{"compound": "SiOCH model surface of methylated a-SiO2 (2.8 Si-CH3/nm², 1.4 OH/nm²)", "system": "(dimethylamino)trimethylsilane adsorbed, in-plane cell area 1.45 nm²", "method": "rev-vdW-DF2//r2SCAN+rVV10", "remark": "not checked against measurements; one patch of a glass that a learned potential made; the slab may have a lower form", "molecular ΔE_ads (negative for binding) [eV]": -0.79}